[r²SCAN] YbPdGa [Pnma, orthorhombic]: plasma frequency = 3.50 eV, rms Fermi velocity = 3.11 ×10⁵ m/s, resistivity times mean free path = 13.9 ×10⁻¹⁶ Ω m², lowest plasma frequency = 2.44 eV, highest plasma frequency = 4.27 eV, resistivity times mean free path along best axis = 9.23 ×10⁻¹⁶ Ω m²
[r²SCAN] BaCa2Mg [P4/mmm]: plasma frequency = 2.77 eV, rms Fermi velocity = 3.83 ×10⁵ m/s, resistivity times mean free path = 27.8 ×10⁻¹⁶ Ω m², lowest plasma frequency = 1.37 eV, highest plasma frequency = 3.26 eV, resistivity times mean free path along best axis = 20.9 ×10⁻¹⁶ Ω m²